[r2SCAN, with independent particles] Cr2AlB2 in Cmmm: extinction coefficient k of the film at 193 nm = 2.09, film n at 193 nm = 2.33
[perturbation theory (r2SCAN)] wurtzite-derived cadmium germanium nitride: high-frequency dielectric constant used as input to AMSET = 6.1